- HfSnS4 (P21/m): SevenNet-0+D3(BJ) (machine-learned potential) (remark: without LO-TO splitting) top optical phonon 324 cm⁻¹
- Zr4InGe (P4/mcc), neutral In-on-Zr antisite, 24-atom cell: DFT-HSE06 density of states within about 0.4 eV of the Fermi level 0.580 states/eV per atom